r2SCAN predicts that ordered Ba₀.₅Sr₀.₅HgSb in #164 has a cell volume per atom of 32 A^3/atom.